Simulation summary

When interstitial helium (He$_{i}$) in cubic rhodium (Fm-3m, no. 225) (energetically preferred site, He with 6 neighboring Rh) is calculated with r2SCAN (remark: rough, from a coarse k-mesh), the defect relaxation volume is 7.8 Å3.